First-principles data

Fm-3m LiI(100) with a Pnnm RuP$_2$(101) overlayer / r²SCAN+rVV10 / work of separation: 0.523 J/m² / shortest distance across: 2.65 Å / interface dipole: 1.03 eV
P4$_2$/mnm TiO$_2$(110) with a Pna2$_1$ ZnCl$_2$(010) overlayer / r²SCAN+rVV10 / work of separation: 0.699 J/m² / shortest distance across: 1.96 Å / interface dipole: 0.949 eV
P6$_3$/mmc MoSe$_2$(0001) with a Pm-3m BaMoO$_3$(111) overlayer / r²SCAN+rVV10 (remark: this method failed a lab check: work of separation) / work of separation: 1.47 J/m²
RuAl(110)/Al$_2$O$_3$(11−20) (corundum structure) stack / r²SCAN+rVV10 (remark: this method failed a lab check: a work of adhesion's change between two substrates) / work of separation: 1.46 J/m² / work of adhesion (at most twice the metal's surface energy): 1.46 J/m² / contact angle: 117 degrees
P-4m2 AlInAs$_2$(001) [zincblende (100)] with a Fm-3m Rh(100) overlayer / r²SCAN+rVV10 (remark: this method failed a lab check: work of separation) / work of separation: 2.78 J/m²
Pm-3m BaSnO3(100) on P63/mmc InGaO3(11-20) / r²SCAN+rVV10 / work of separation: 2.06 J/m² / shortest distance across: 1.92 Å / interface dipole: -0.397 eV
P6$_3$/mmc MgMoN$_2$(10-12) with a Fm-3m MgO(100) overlayer / r²SCAN+rVV10 / work of separation: 1.07 J/m² / shortest distance across: 2.15 Å / interface dipole: -1.71 eV
Pnnm RuP$_2$(101) with a P6$_3$/mmc PtSn(10-11) overlayer / r²SCAN+rVV10 (remark: this method failed a lab check: work of separation) / work of separation: 2.65 J/m²
I4/mcm Ir3Si(101) on Im-3m W(110) / r²SCAN+rVV10 / work of separation: 5.96 J/m² / shortest distance across: 2.46 Å / contact potential: 0.206 eV
Pm-3m NbO(100) with a Fm-3m TiN(100) overlayer, fit 2 / r²SCAN+rVV10 / work of separation: 2.31 J/m² / shortest distance across: 2.16 Å / contact potential: -0.204 eV
Pm-3m YAg(100) with a Cmc2$_1$ WP$_2$(010) overlayer, fit 4 / r²SCAN+rVV10 / work of separation: 3.54 J/m² / shortest distance across: 2.63 Å / contact potential: 1.69 eV
Pnma Cd$_2$GeAs$_4$(001) with a P2$_1$/c La$_2$SiO$_5$(100) overlayer / r²SCAN+rVV10 / work of separation: 0.493 J/m² / shortest distance across: 2.24 Å / interface dipole: -1.17 eV
Fm-3m TbAs(100) with a P6/mmm TaB$_2$(10-11) overlayer / r²SCAN+rVV10 / work of separation: 1.43 J/m² / shortest distance across: 2.20 Å / contact potential: 0.524 eV
Pnma Ca$_2$Si(001) with a P2$_1$ HfZrO$_4$(001) [ferroelectric hafnia (100)] overlayer, fit 2 / r²SCAN+rVV10 / work of separation: 1.29 J/m² / shortest distance across: 2.31 Å / interface dipole: 1.20 eV
Fm-3m Cu(111) with an I4/mcm V$_5$Si$_3$(100) overlayer / r²SCAN+rVV10 / work of separation: 3.46 J/m² / shortest distance across: 2.32 Å / contact potential: -1.12 eV
Fm-3m TiN(100) with a Pm-3m BaNbO$_3$(100) overlayer, fit 2 / r²SCAN+rVV10 / work of separation: 1.40 J/m² / shortest distance across: 2.19 Å / contact potential: -0.503 eV